At the r²SCAN+rVV10 level, Ti(NMe2)4 adsorbed on Si0.5Ge0.5(100)-(2×1), with one H on each dimer atom (coverage 0.82 per nm², intact) (remark: one random arrangement of the alloy) shows a deformation energy of the surface of 0.01 eV, a deformation energy of the adsorbate of 0.03 eV, an interaction energy of the deformed adsorbate and surface of -0.67 eV and a nonlocal dispersion term of the adsorption energy of -0.50 eV.
According to r2SCAN, a Zn atom (bonded to 4 O; 3.83 Å from the defect) at interstitial H (charge -1; as H on metal; nearest metals Ga at 1.6 Å, Zn at 2.4 Å, Ga at 3.3 Å, Zn at 3.4 Å and Zn at 3.5 Å) in low-density a-InGaZnO4 (ρ = 4.75 g/cm³) (remark: such values missed their lab check; a learned potential made the glass; usually not the lowest form at this charge) has a quadrupole coupling C_Q of ⁶⁷Zn of 24.1 MHz and a field-gradient asymmetry η of 0.68.
At the r2SCAN level, a suspended 0.76 nm diameter [110]-oriented nanowire of TiAl (space group No. 123) (indices of the four-atom cell, 8 atoms per repeat, as Al4Ti4, 300 K, current along the wire) (remark: not checked against measurements; magnetic here, unlike the bulk, perhaps spuriously) shows a ballistic conductance (Fermi level shifted by -0.2 eV) of 4.86 G₀, a ballistic conductance (Fermi level shifted by -0.1 eV) of 3.46 G₀, a ballistic conductance (Fermi level shifted by +0.1 eV) of 2.60 G₀ and a ballistic conductance (Fermi level shifted by +0.2 eV) of 3.11 G₀.
At the LAK level, MoNi4 (space group No. 87) (r2SCAN structure) shows a mean Fermi velocity of 2.39 ×10⁵ m/s.
At the r2SCAN level, the asymmetric 48.2° grain boundary (5 -7 1)/(-1 -1 1) (Σ15) in bcc W shows an excess volume per area of 0.28 Å and a shortest W-W distance of 2.46 Å.
At the PBEsol level, Ti on Si sites at the (211) twin boundary in C11b WSi2 (one solute atom per 0.85 nm²) (remark: not checked against measurements) shows a Rice-Wang change in the work of separation per solute atom (negative if embrittling) (solute left where the cleavage finds it) of 1.31 eV.
According to HSE06-D3(BJ)//r²SCAN+rVV10, the reaction MoCl5 → MoCl4* + Cl* on (0001) surface of wurtzite CoO bearing 5.7 bridging OH groups per square nanometre, representing cobalt native oxide (1.40 nm² cell) (remark: r2SCAN+rVV10 missed its lab check on barriers; a higher saddle may lie on the way; a lower path may exist; other bonds change too) has a transition-state energy (relative to the separated reactants) of -4.23 eV.
At the HSE06 level, a Mg-for-Ga substitution (Mg_{Ga}) in β-Ga2O3 (space group No. 12) (octahedral Ga site, charge -1) shows a distance from Mg to O (the 5th to 6th nearest O) of 2.14 Å and a stretching force constant between Mg and O (the 5th to 6th nearest O) of 0.9 eV/Å².
At the r2SCAN level, Pd on Cu's site at the intrinsic stacking fault on (111) in Cu (space group Fm-3m) (remark: this method missed its lab check) shows a change in the fault energy per 1% of sites (estimated for a dilute random solution) of 0.3 mJ/m².
At the transition-state theory on r²SCAN+rVV10 level, HfCl4 adsorbed on pristine Ru(0001) (1.01 nm² cell) shows a Arrhenius activation energy of molecular desorption (250 °C) of 2.80 eV, a log10 of the prefactor of molecular desorption in s⁻¹ (250 °C) of 17.1, a log10 of the rate constant of molecular desorption in s⁻¹ (150 °C) of -16.3, a log10 of the rate constant of molecular desorption in s⁻¹ (250 °C) of -9.9, a log10 of the rate constant of molecular desorption in s⁻¹ (350 °C) of -5.6 and a log10 of the rate constant of molecular desorption in s⁻¹ (450 °C) of -2.5.
At the PBEsol on HSE06 geometries level, an O-for-N substitution (O_{N}) in beta-Si3N4 (space group No. 176) (charge -2, spin 1/2, on the N site with 3 Si at a mean 1.74 Å, about C1 symmetry, nucleus: Si with 4 N at 1.71 to 1.74 Å, 5.1 Å from the atom with the most spin) (remark: this charge is never the stable one; the isotropic part lacks core polarization) shows an isotropic ²⁹Si hyperfine coupling a of -34.1 MHz and an axial ²⁹Si hyperfine coupling b (A∥ = a + 2b) of -1.51 MHz.
According to scalar-relativistic r²SCAN, an isolated neutral Br–Rh atom pair (lowest electronic state found, relative to the separate atoms) (remark: not checked against measurements; the basis may hold a barely bound electron too tightly) has an interaction energy (0.35 Å apart) of 6476.8 eV and an interaction energy (0.4 Å apart) of 4567.1 eV.